Simulation summary

With optB88-vdW on rev-vdW-DF2 geometries, we obtain for an ordered monolayer of the phosphonic acid C4H11O3P (R-PO(OH)2 → RPO3H* + H*, R = butyl, H* on a surface anion) on bare AlN(10-10) (2.59 molecules per nm², 2 per cell) (remark: not checked against measurements; protons moved, so the layer isn't quite the equation's product) a monolayer formation energy per molecule from the uncoated substrate and the vapor (negative values favorable) of -7.04 eV.
With r2SCAN meta-GGA, we obtain for Ir substituting for B (Ir$_\text{B}$) in HfB$_{2}$ (hafnium diboride) [No. 191] (remark: not checked against measurements; may not be converged with the cell's size) a solution energy of Ir relative to bulk Ir and bulk B of 4.76 eV.
Calculations on Rh migration by the vacancy mechanism in Ta2C [P-3m1] (on Ta's site, paired with a vacancy of Ta, rich limits set by the pure elements or spontaneous vacancies, ignoring other compounds) with r2SCAN meta-GGA (remark: this method missed its lab check; diffusion in real samples may be far faster) yield an activation energy of diffusion with equilibrium vacancies, Ta-rich of 8.02 eV and an activation energy of diffusion with equilibrium vacancies, C-rich of 6.93 eV.
Calculations on BF$_{3}$ on hydroxylated β-Ga$_{2}$O$_{3}$(010) with 5.8 nm⁻² terminal and 5.8 nm⁻² bridging OH (undissociated, 0.73 molecules/nm²) with ωB97M-V//r2SCAN+rVV10 (remark: not checked against measurements; a bond of the surface opens) yield a binding energy to the surface (negative if bound) of -1.62 eV.
Calculations on a C atom (in C11H18OTi; bonded to 3 H and O) of the adsorbed product of the step O-H* + O-Ti(C5Me5)(OMe)2* → (O)2Ti(C5Me5)(OMe)* + MeOH (earlier: Ti(C5Me5)(OMe)3 binds at O-H and loses OMe as MeOH) on hydroxylated anatase TiO$_{2}$(001) surface (4.7 terminal OH/nm²) (adsorbed at a surface density of 0.78 × 10¹⁴ per cm²) with r2SCAN on r2SCAN+rVV10 geometries (remark: the real surface's full reconstruction is left out; the product may have lower forms) yield a ground-state q$_{Bader}$(C) of 0.47 e, an atoms-in-molecules (AIM) charge on C with the core vacancy present and its charge counted of -0.51 e and a gain in QTAIM electron population of the adsorbate due to the core hole (exaggerates the charge transfer) of 0.13.
With ωB97M-V/SMD//B3LYP-D4, we obtain for the Si–Si bond-breaking reaction in H2O solution between the NH$_{2}$O⁻ anion and an edge Si(OH)$_{2}$-Si unit of the H-saturated Si10 cage representing a silicon (100) facet (microsolvated by 3 extra waters, 1 mol/L etchant, associative route) (remark: this method missed its lab check) an electronic energy of the post-reaction complex with respect to the separated reactants of -167.0 kJ mol⁻¹.
Calculations on the N-Mg pair (N$_\text{O}$–Mg$_\text{Zr}$) in monoclinic zirconium(IV) oxide (charge 0, spin 1/2, on the O site with 3 Zr at a mean 2.09 Å, about C1 symmetry, nucleus: Zr with 6 O at 2.11 to 2.22 Å and 1 N at 2.24 Å, 2.24 Å from the atom with the most spin) with DD-PBE0 on HSE06 geometries yield a quadrupolar coupling constant of ⁹¹Zr of -22.5 MHz and a spin-up minus spin-down electron count in the atom's Voronoi cell of -0.007 electrons.
With GGA-PBEsol, we obtain for P diffusion along the Cu(111)/N-terminated WC-type TaN(0001) coincidence interface (4:3 surface unit cells, twist angle 30°, in-plane strain in TaN of -0.6% and -0.6%) (remark: the same calculation in r2SCAN missed its lab check; an idealized interface) an E(substitutional P) − E(most stable P state there) of 0.00 eV and an energy of the P–vacancy complex on Cu sites above the most stable P configuration there of 0.33 eV.
Calculations on the band of the torsion of OH bonded to Hf (mixed with the motion of the slab's own bonds; one mode per cell) at the reacting site after the step O-Hf(C5H5)2Cl* + H2O → O-Hf(C5H5)2(OH)* + HCl (earlier: HfCp2Cl2 binds at O-H and loses Cl as HCl) on SiO$_{2}$(101) (α-cristobalite, 4.9 single silanols/nm²) (cell area 1.6 nm²) with GGA-PBEsol (remark: such values missed their lab check in r2SCAN+rVV10; another conformer than in r2SCAN+rVV10; the product may have lower forms; less sure, as it couples to atoms that were held) yield a vibrational frequency in the harmonic approximation of 584 1/cm.
Calculations on Ca diffusing by the vacancy mechanism in TaN (tantalum(III) nitride) [No. 187] (on the Ta sublattice, in a pair with one Ta vacancy) with r2SCAN meta-GGA (remark: not checked against measurements; a structure wasn't relaxed in its final electronic state; activation energies built on it missed their lab check) yield a migration energy in the (001) plane of 3.99 eV, an upper limit on the migration energy for diffusion in all three dimensions of 4.42 eV and an energy of the highest solute–vacancy exchange transition state above the lowest-energy solute–vacancy pair of 1.10 eV.
Calculations on CH$_{2}$ adsorbed on the (111) face of iridium with an existing adlayer of 3.1 acac/nm² (1.61 nm² cell, acac: acetylacetonate) with RPBE//rev-vdW-DF2 (remark: the same calculation in rev-vdW-DF2 missed its lab check on clean surfaces; the layer rearranges into a lower form than its reference; an adsorbed state may be short-lived; the layer has a lower arrangement that the search missed; the search may have missed a lower arrangement of the layer; the clean surface's cell may differ in width) yield an E$_{ads}$ − E$_{ads}$(clean surface), positive if weaker of 0.62 eV.
Calculations on an O atom (bonded to 4 In; 2.83 Å from the defect) at interstitial H (charge -1; as a hydroxyl; nearest metals In at 2.6 Å, In at 2.7 Å, In at 2.9 Å, In at 3.2 Å and In at 3.2 Å) in amorphous In2O3 with r2SCAN meta-GGA (remark: such values missed their lab check; a learned potential made the glass; metals trap two of the electrons, and in HSE06 such forms are almost never as stable as charge +1; includes a lasting rearrangement of the glass) yield an electric quadrupole coupling constant C_Q of the O-17 nucleus of 3.24 MHz and a quadrupolar asymmetry parameter η$_{Q}$ of 0.28.
With ωB97M-V//ωB97X-D3(BJ), we obtain for the gas-phase protonolysis Ti(CH$_{3}$CH(CH$_{3}$)O)4 + HI → Ti(CH$_{3}$CH(CH$_{3}$)O)3I + CH$_{3}$CH(CH$_{3}$)OH a κ$_{Eckart}$ (highest TS, 100 °C) of 1, a κ$_{Eckart}$ (highest TS, 200 °C) of 1, a κ$_{Eckart}$ (highest TS, 300 °C) of 1 and a κ$_{Eckart}$ (highest TS, 400 °C) of 1.
With PBEsol on HSE06 geometries, we obtain for the vacancy-Al pair (Vac$_\text{O}$–Al$_\text{Ti}$) in antiferrodistortive strontium titanium trioxide (charge +2, spin 1/2, on the O site with 4 Sr and 2 Ti at a mean 2.49 Å, about C1 symmetry, nucleus: Ti with 6 O at 1.83 to 2.28 Å, 2.28 Å from the atom with the most spin, mean of 2 alike) (remark: some of the distortion may be the host's own) a ⁴⁷Ti isotropic hyperfine coupling constant of 0.74 MHz, an axial component of the ⁴⁷Ti hyperfine tensor, (A∥ − a$_{iso}$)/2 of -0.24 MHz, a ⁴⁷Ti QCC of 27.0 MHz and a spin-up minus spin-down electron count in the atom's Voronoi cell of -0.005 electrons.
With LAK on r2SCAN geometries, we obtain for an O atom (bonded to 3 Ga at 1.86 to 1.88 Å) (the highest in coupling of 3 such) in amorphous In-Ga oxide (In:Ga = 1:5) (defect-free, quenched sample 4) (remark: such values missed their lab check; a learned potential made the glass) an electric quadrupole coupling constant C_Q of the O-17 nucleus of 6.31 MHz.
Calculations on a Zn atom (bonded to 4 O; 3.68 Å from the defect) at an O vacancy (charge 0; the missing O was bonded to 1 In and 3 Zn; nearest metals Zn at 1.5 Å, Zn at 1.7 Å, Zn at 1.8 Å, In at 2.8 Å and In at 2.9 Å) in In-Zn-O in the amorphous phase (In:Zn at. ratio 1:2) with r2SCAN meta-GGA (remark: not checked against measurements; a learned potential made the glass; with the core hole its sign may differ) yield an initial-state chemical shift of the Zn 1s binding energy from its mean in the defect-free film of -0.03 eV and an initial-state chemical shift of the Zn 1s XPS binding energy from the same atom's defect-free value of -0.07 eV.
Calculations on an ordered monolayer of the phosphonic acid C2H7O3P (R-PO(OH)2 → RPO3H* + ½ H2, R = ethyl) on pristine Rh(111) (2-molecule cell, 4.6 molecules/nm²) with BEEF-vdW on rev-vdW-DF2 geometries (remark: this kind of calculation missed its lab check; such changes were mostly too negative) yield a coating-induced work function change of -2.17 eV.
With GGA-PBEsol, we obtain for wurtzite AlN alloyed with Zn and Si at 16.7% and 16.7% of the cation sites, respectively (biaxially strained (-3%) (0001) film, single Al$_{32}$Zn$_{8}$Si$_{8}$N$_{48}$ SQS, coherent polarization reversal through the layered hexagonal phase) (remark: the same calculation in r2SCAN+rVV10 missed its lab check; real films switch at far lower fields) an intrinsic coercive field from the maximum slope of the switching path, forward of 57.1 MV/cm and a theoretical intrinsic coercivity from the steepest slope of the polarization-reversal path, backward of 59.0 MV/cm.
Calculations on gaseous Y(iPr)Cl2 (name: dichloro(isopropyl)yttrium) with binary-encounter-Bethe (BEB) theory on Hartree-Fock orbitals with an ωB97M-V threshold (remark: not checked against measurements) yield an electron-impact TICS at 10 eV of 0.302 Å², an electron-impact TICS at 12 eV of 0.720 Å², an electron-impact TICS at 15 eV of 2.99 Å², an electron-impact TICS at 20 eV of 7.30 Å², an electron-impact TICS at 30 eV of 13.0 Å² and an electron-impact TICS at 50 eV of 17.6 Å².
Calculations on the band of the Al-O stretch of O bonded to three Al and Hf (mixed with the Hf-O stretch of O bonded to Al and Hf; symmetric Hf-O stretch of O bonded to three Al and Hf; one mode per cell) at the reacting site after the step HfCl3* → HfCl2* + Cl* (earlier: HfCl4 dissociates at its bond to Cl) on bare (0001) surface of α-Al$_{2}$O$_{3}$ (cell area 1.4 nm²) with rev-vdW-DF2 (remark: other bonds also changed, which the equation doesn't show; the product may have lower forms) yield a mean bond length ⟨r⟩ of the stretching bonds of 1.865 Å.
Calculations on Re substituting for Zn (Re$_\text{Zn}$) in ordered Mg$_{0.25}$Zn$_{0.75}$Se [No. 215] (ordered phase of the alloy) with HSE06 hybrid DFT yield a lowest charge state that is stable of 0.00 e.
Calculations on Ge substituting for Rh at the Σ3 (112)[1$\bar{1}$0] symmetric tilt grain boundary in RhAl with the CsCl structure (solute coverage of one atom per 0.87 nm²) with GGA-PBEsol (remark: not checked against measurements) yield a ΔW$_{sep}$ per solute atom (Rice-Wang), solute at the most stable site of either fracture surface, negative for embrittlement of -2.61 eV.
Calculations on a (100)-cut slab of B1-MgO (Fm-3m) with 7 cationic layers and vacuum on both sides (3x3 cell, bare film, Ba-doped at 1 Mg sites, cell area 79 Å², dopants in the central layers) with PBEsol on r2SCAN+rVV10 geometries (remark: not checked against measurements) yield a solution energy (taking up rock-salt BaO and giving off rock-salt MgO) of 4.971 eV per Ba and a magnitude of the dopant-induced change in the vacuum potential step across the slab of 0.00 eV.
With r2SCAN meta-GGA, we obtain for an O atom (bonded to 2 In and 1 Ga; 3.81 Å from the defect) at an O vacancy holding one H (charge -1; as H on metal; the missing O was bonded to 2 In, 1 Ga and 1 Zn; nearest metals Ga at 2.1 Å, In at 2.1 Å, Zn at 2.5 Å, In at 2.5 Å and In at 3.6 Å) in amorphous In-Ga-Zn-O (In:Ga:Zn = 3:2:1) (remark: not checked against measurements; a learned potential made the glass; metals trap two of the electrons, and in HSE06 such forms are almost never as stable as charge +1; includes a lasting rearrangement of the glass; without the cell's charged background, about 0.2 eV higher per unit of positive charge; with the core hole its sign may differ) an initial-state chemical shift of the O 1s binding energy from its mean in the defect-free film of 0.05 eV and an initial-state chemical shift of the O 1s XPS binding energy from the same atom's defect-free value of -0.48 eV.